Calculated properties

SnS2, sheet, two layers, parallel, S over S by PBE+D3(BJ) => bilayer E_bind per unit area 0.187 J m-2
L10 NiPd (P4/mmm, #123), 1 + 1 superlattice by GGA-PBE => mean density of states in a window of roughly ±0.4 eV centred on E_F 1.530 states/eV per atom, spin polarization around the Fermi energy -60.84 %, maximum site-projected spin moment 0.778 μB
InS, sheet by PBEsol+D3(BJ) => valence band maximum below the vacuum level 6.3 eV
tetragonal ordered Mg₀.₅Cd₀.₅SiAs₂ (I4̄, #82) by r2SCAN meta-GGA => cell volume per atom 24 A^3/atom
hexagonal LiMg (P6̄m2, #187), 3 + 3 superlattice by PET-OMAD-S (machine-learned potential) => cell volume per atom 21 A^3/atom
BiSbTe₃, 2D form, two layers, turned 180°, Te over Te by HSE06@PBE (remark: doubtful) => valence band maximum below the vacuum level 5.1 eV
Bi2SeTe2, sheet, two layers, turned 180°, Te over Se by PBE+D3 (remark: doubtful) => electron affinity (EA) 4.5 eV
HfTiSe2Te2 (P3m1) by r2SCAN+D3(BJ) => lattice parameter a 3.759 Å, unit-cell edge length c 12.87 Å, volumetric mass density 6.747 g cm⁻³, mean nearest-neighbour (NN) spacing 2.676 Å, Te–neighbour distance averaged over the 3 closest atoms 2.833 Å
trigonal ordered SnS₁.₅Se₀.₅ (P3m1, #156) by optB88-vdW => cell volume per atom 25 A^3/atom
Sb₂SeTe₂, 2D form, two layers, parallel, Te over Te by PBE+D3(BJ) (remark: doubtful) => valence band maximum below the vacuum level 5.3 eV
tetragonal ordered MgTe₀.₅Se₀.₅ (P4/mmm, #123), 1 + 1 superlattice by GLLB-SC => CBM effective mass 0.28 m_e
LiScSeS (P-6m2), 1 + 1 superlattice by PET-MAD-S 1.6 (machine-learned potential) => E_form -1.8 eV/atom
tetragonal ordered Cs₀.₅Na₀.₅Au (P4/mmm, #123) by GGA-PBE => cell volume per atom 31 A^3/atom
hexagonal ordered CuIn₀.₅Ga₀.₅O₂ (P6̄m2, #187), 2 + 2 superlattice by MACE-MPA-0 (machine-learned potential) => cell volume per atom 13 A^3/atom
orthorhombic ordered PtGe₀.₅Si₀.₅ (Pmc2₁, #26) by GGA-PBE => lattice parameter a 3.683 Å, b-axis length 6.092 Å, unit-cell edge length c 5.741 Å, volumetric mass density 12.65 g cm⁻³, mean nearest-neighbour (NN) spacing 2.449 Å, Pt–neighbour distance averaged over the 10 closest atoms 2.736 Å
orthorhombic HfVAl₂Sb₂ (F222, #22) by DFT-LDA => E_form -0.2 eV/atom